DFT results

compound	symmetry	case	functional	result
GaB₃N₂P₂	-	2D form, +2% in-plane uniaxial strain perpendicular to the shortest lattice vector	GGA-PBEsol	energy relative to the unstrained cell 4.628 meV/atom; uniaxial stress, positive in tension 3.703 N/m
orthorhombic perovskite monostrontium ruthenate	-	+2.25% shear, axes [010] and [100]	MACE-MPA-0 (machine-learned potential)	energy relative to the unstrained cell 1.200 meV/atom; shear stress 1.356 GPa
HgInAsSe	R3m, rhombohedral	+2.25% shear, axes [11̄00] and [112̄0]	r²SCAN	energy relative to the unstrained cell 1.051 meV/atom; shear stress 0.529 GPa
InGa3Sb2As2	P3m1	+2.4% uniaxial strain along [1-100]	SG4	energy relative to the unstrained cell 3.594 meV/atom; uniaxial stress, positive in tension 1.776 GPa
monoclinic indium digermanate	-	biaxial ε∥ = -2.4%, (100) plane	r²SCAN	energy relative to the unstrained cell 9.626 meV/atom; mean in-plane stress, positive in tension -4.674 GPa
ScTiPd₆	P4/mmm, tetragonal	+2% (001) biaxial strain, out-of-plane dimension fixed	GGA-PBEsol	energy relative to the unstrained cell 13.74 meV/atom; mean in-plane stress, positive in tension 7.184 GPa
Hf₄SnS₃Se₇	P3m1, trigonal	+0.8% strain applied along the [11̄00] axis	r2SCAN+D3(BJ)	energy relative to the unstrained cell 0.561 meV/atom; uniaxial stress, positive in tension 0.985 GPa
Hf2Ge	I4/mcm	-1.5% uniaxial strain along [110]	r²SCAN	energy relative to the unstrained cell 3.088 meV/atom; uniaxial stress, positive in tension -3.465 GPa
Hf₂Te	C2/m, monoclinic	+3% (001) biaxial strain, out-of-plane dimension fixed	PET-OMat-S (machine-learned potential)	energy relative to the unstrained cell 23.77 meV/atom; mean in-plane stress, positive in tension 4.786 GPa
MoCrIr₆	P4/mmm, tetragonal	-3% strain applied along the [100] axis	PET-OMat-S (machine-learned potential)	energy relative to the unstrained cell 22.77 meV/atom; uniaxial stress, positive in tension -17.61 GPa
CeAuOS	Cmme, orthorhombic	+5.4% shear, axes [010] and [001]	PET-OMat-S (machine-learned potential)	energy relative to the unstrained cell 2.182 meV/atom; shear stress 0.727 GPa
LaAlS₃	R3̄c, rhombohedral	-1.5% strain applied along the [11̄00] axis	PET-MAD-S 1.6 (machine-learned potential)	energy relative to the unstrained cell 1.252 meV/atom; uniaxial stress, positive in tension -1.376 GPa
Pt₅Zn₃	Cmmm, orthorhombic	-2% strain applied along the [001] axis	MACE-MPA-0 (machine-learned potential)	energy relative to the unstrained cell 2.359 meV/atom; uniaxial stress, positive in tension -2.462 GPa
ordered Ag₂GeS₂Te₀.₅Se₀.₅	Cm, monoclinic	biaxial ε∥ = -2%, (001) plane	PET-MAD-S 1.6 (machine-learned potential)	energy relative to the unstrained cell 4.184 meV/atom; mean in-plane stress, positive in tension -1.289 GPa
brookite titanium(IV) oxide	Pbca, orthorhombic	+1.5% uniaxial deformation along [100], cell otherwise fixed	PET-MAD-S 1.6+D3(BJ) (machine-learned potential)	energy relative to the unstrained cell 2.149 meV/atom; uniaxial stress, positive in tension 4.297 GPa
YZr₄O₁₀	I4/m, tetragonal	+4.5% shear, axes [110] and [001]	PET-OMat-S (machine-learned potential)	energy relative to the unstrained cell 0.453 meV/atom; shear stress 1.607 GPa
AuCuO	P2₁/m, monoclinic	biaxial ε∥ = +0.5%, (100) plane	GGA-PBEsol	energy relative to the unstrained cell 0.084 meV/atom; mean in-plane stress, positive in tension 0.187 GPa
Ti₄RuCo₄Ni	P4/mmm, tetragonal	+1.5% (001) biaxial strain, out-of-plane dimension fixed	PET-OMat-S (machine-learned potential)	energy relative to the unstrained cell 7.295 meV/atom; mean in-plane stress, positive in tension 5.813 GPa
pseudobrookite-type Sc₂TiO₅	-	biaxial ε∥ = +2.4%, (001) plane	r²SCAN	energy relative to the unstrained cell 14.88 meV/atom; mean in-plane stress, positive in tension 7.903 GPa
211 MAX phase Ti₂AlC	-	-1% strain applied along the [0001] axis	SevenNet-l3i5 (machine-learned potential)	energy relative to the unstrained cell 0.944 meV/atom; uniaxial stress, positive in tension -2.194 GPa
spinel ZnGa2O4	Fd-3m	+1.5% biaxial strain in the (001) plane	GFN1-xTB (tight binding)	energy relative to the unstrained cell 1.554 meV/atom; mean in-plane stress, positive in tension 1.384 GPa
rocksalt stannous telluride	Fm3̄m, cubic	+0.5% strain applied along the [111] axis	vdW-DF-cx	energy relative to the unstrained cell 0.095 meV/atom; uniaxial stress, positive in tension 0.186 GPa
Ti3VCrN5	R3m	+1% biaxial strain in the (0001) plane	PET-OMat-S (machine-learned potential)	energy relative to the unstrained cell 2.711 meV/atom; mean in-plane stress, positive in tension 4.625 GPa
ordered Zr₀.₇₅Ti₀.₂₅O₂	P4̄3m, cubic	biaxial ε∥ = +2.4%, (001) plane	r²SCAN	energy relative to the unstrained cell 15.53 meV/atom; mean in-plane stress, positive in tension 9.477 GPa